Computed values

At the r2SCAN on HSE06 geometries level, the fluorine-hafnium pair (FO–HfAl) in alpha-alumina (space group R-3c, No. 167) (charge -1, spin 1/2, about C1 symmetry, nucleus: O with 3 Al at 1.82 to 1.99 Å and 1 Hf at 2.12 Å, 2.12 Å from the atom with the most spin) (remark: in a test radical the isotropic part was over 25% off the all-electron value) shows an isotropic ¹⁷O hyperfine coupling a of -20.0 MHz and an axial ¹⁷O hyperfine coupling b (A∥ = a + 2b) of -6.46 MHz. At the DFT-PBEsol level, the noncentrosymmetric orthorhombic Pca2₁ polymorph of ZrO₂ ((011) film at +2% biaxial strain, uniform polarization reversal with the polar and spacer layers swapping roles) (remark: the same calculation in r2SCAN+rVV10 missed its lab check; real films switch at far lower fields) shows an intrinsic coercive field from the path's steepest slope (forward) of 10.0 MV/cm and an intrinsic coercive field from the path's steepest slope (backward) of 9.7 MV/cm. According to r2SCAN+rVV10, a gain peak (mostly the antisymmetric C-H stretch of CH3 bonded to N; the higher in wavenumber of 2 such) in the infrared difference spectrum (after less before, reacting groups only, field normal to the surface, 20 cm-1 line width) of the step Ti(NMe2)4 → Ti(NMe2)3* + NMe2* on Ru(0001) + 1/4 ML O (hcp hollows, 2×2) (1.0 nm² cell) (remark: not checked against measurements; the product may have lower forms) has an infrared intensity gained (per cell, as that of one line of the same height) of 1.5 km/mol. According to harmonic transition-state theory on RPBE//rev-vdW-DF2, surface Al(CH₃)₃ splitting into Al(CH₃)₂ and CH₃, all adsorbed, on Al/Co-terminated CoAl(110) precovered with 6.6 Cl per nm² (0.91 nm² cell) (remark: the saddle has no imaginary mode on a rigid slab; the layer rearranges into a higher form than its reference, and a lower one may exist; any barrier to entering the layer is left out; DFT didn't follow the whole path) has a log10 of the reaction probability per collision from the gas (300 °C, if the layer doesn't block it) of -18.4. At the DFT-r2SCAN level, O on As's site at the As core of the perfect 60° dislocation in GaAs (space group F-43m) (Burgers vector 1/2⟨110⟩, line along ⟨110⟩, glide plane (111), core structure: glide set, with a 5/7 ring and a single period, one defect per 16.0 Å of line) (remark: not checked against measurements; includes the potential of a charged line, which depends on the cell) shows a transition level above the bulk valence band (+1/-1, at the core) of 0.59 eV. According to LC-ωPBE-D3(BJ)/SMD//B3LYP-D4, the breaking of the Ge-Si bond in a cluster model of SiGe, Ge(SiH₃)(OH)₂-SiH₃, on reaction with OH⁻ in the aqueous phase (1 further explicit water, etchant at 1 mol/L, associative path) (remark: this method missed its lab check; with so few waters the separated reactants lie too high, so the etchant seems too reactive) has a Gibbs energy of the product complex relative to the separated reactants (25 °C) of -26.6 kJ/mol. According to DFT-r2SCAN, an O atom (bonded to 3 In; to 4 In without the defect; 2.37 Å from the defect) (the higher in coupling of 2 such) at interstitial H (charge -1; as a hydroxyl; nearest metals In at 2.4 Å, In at 2.6 Å, In at 2.8 Å, In at 2.8 Å and In at 3.5 Å) in amorphous ternary oxide containing indium and gallium in a mole ratio of 3 to 1 (remark: such values missed their lab check; a learned potential made the glass; it may ionize in a larger cell; metals trap two of the electrons, and in HSE06 such forms are almost never as stable as charge +1; includes a lasting rearrangement of the glass) has a quadrupole coupling C_Q of ¹⁷O of 5.60 MHz and a field-gradient asymmetry η of 0.15. According to DFT-r2SCAN, a Ga atom (bonded to 5 O; 3.16 Å from the defect) at interstitial H (charge -1; as a hydroxyl; nearest metals Ga at 2.4 Å, In at 2.7 Å, Ga at 2.8 Å, Ga at 3.1 Å and Ga at 3.2 Å) in amorphous In-Ga oxide (In:Ga = 1:2) (remark: such values missed their lab check; a learned potential made the glass; metals trap two of the electrons, and in HSE06 such forms are almost never as stable as charge +1; includes a lasting rearrangement of the glass) has a quadrupole coupling C_Q of ⁷¹Ga of -31.7 MHz and a field-gradient asymmetry η of 0.55. According to DFT-r2SCAN, Al substituting for Ti at the coincidence interface of C54 TiSi₂(001) with N-terminated wurtzite AlN(000-1) (one solute atom per 0.79 nm², matched at 4:9 surface cells, rotated by 0.1°, AlN strained by 2.5% and 1.9%, with a the shortest axis and c the longest) (remark: not checked against measurements; an idealized interface, with no sites tried inside the AlN) has a segregation energy from a substitutional site in bulk TiSi2 (negative if bound) (most stable site) of -2.11 eV. At the r2SCAN+rVV10 level, the etch step (*Ge)SiCl3 + HF(g) → *GeH + SiCl3F(g) (HF breaking the last Si-Ge back bond) on H-Ge(111) surface with each top Ge atom singly terminated (1.25 nm² cell) (remark: this method missed its lab check on barriers) shows an activation barrier (from the adsorbed state) of 1.76 eV, a transition-state energy (relative to the separated reactants) of 1.53 eV and a reverse barrier (from the adsorbed products) of 2.64 eV. According to optB86b-vdW on r2SCAN geometries, solute Fe atoms in NbSi₂ (niobium disilicide) (space group P6₂22, No. 180) (rich limits set by the pure elements or spontaneous vacancies, ignoring other compounds) (remark: the same calculation in r2SCAN missed its lab check; this route is in doubt) has an equilibrium activation energy of diffusion by Nb vacancies, from its most stable site (Nb-rich) of 9.16 eV and an equilibrium activation energy of diffusion by Nb vacancies, from its most stable site (Si-rich) of 6.45 eV. At the DFT-r2SCAN level, Nb segregant at the Σ11 (113)[1-10] STGB in fcc Rh (one solute atom per 0.84 nm²) (remark: only its sign was checked against measurements) shows a Rice-Wang change in the work of separation per solute atom (negative if embrittling) (solute at its most stable site on either fracture surface) of -0.02 eV and a change in the work of separation per area (solute at its most stable site on either fracture surface) of 0.00 J/m². At the TASK on r2SCAN geometries level, Si3Ge (P-4m2) with B on 1.04% of the Si sites (3.8×10²⁰ cm⁻³) (ordered alloy, periodic array of neutral dopants, site beside 4 Si, at the undoped r2SCAN lattice, site symmetry -42m, no spin-orbit coupling) (remark: the same calculation in HSE06 missed its lab check; another form is close in energy, and other methods may prefer it) shows an optical effective mass of the holes of 0.296 m_e and a unscreened plasma energy of 1.32 eV. According to DFT-r2SCAN, an O atom (bonded to 2 Ga and 1 Zn; 3.14 Å from the defect) at an O vacancy (charge 0; the missing O was bonded to 3 In; nearest metals In at 1.9 Å, In at 2.0 Å, In at 2.6 Å, Ga at 2.7 Å and Ga at 3.2 Å) in amorphous 2:1:3 indium-gallium-zinc oxide (remark: not checked against measurements; a learned potential made the glass; with the core hole its sign may differ) has an initial-state O 1s binding-energy shift (relative to its element's mean in the defect-free film) of -0.50 eV and an initial-state O 1s binding-energy shift (relative to the same atom without the defect) of 0.07 eV. According to HISS, interstitial H in amorphous SnO2 (156-atom sample no. 5, Fermi level at the conduction band minimum, against ½H2) (remark: a learned potential made the glass; not checked against measurements; includes a lasting rearrangement of the glass) has a formation energy at the most stable site (charge -1, as a hydroxyl beside two trapped electrons) of -0.71 eV. At the PBEsol on HSE06 geometries level, the silicon-silicon pair (SiN–SiN) in beta-silicon nitride (space group P6₃/m, No. 176) (charge -1, spin 1/2, on the N site with 3 Si at a mean 1.73 Å and the N site with 3 Si at a mean 1.73 Å, about C1 symmetry, nucleus: Si with 4 Si at 2.17 to 2.25 Å, part of the defect, 2.17 Å from the atom with the most spin) (remark: this charge is never the stable one) shows a net spin on the atom (in its Voronoi cell) of 0.036 electrons.